Computed values

formula	symmetry	functional	ΔE to next CB [eV]	mh [m0]	DOS effective mass m*_DOS (holes) [m0]	Nv at 300 K [cm⁻³]	energy offset between the first and second valence bands [eV]
Ba2CdUO6	C2/m, #12	DFT-r2SCAN	0.74	1.4	3.9	2e+20	0.10
K2CaCeF8	I-4m2	DFT-r2SCAN	0.00	5.1	4.7	2.5e+20	0.04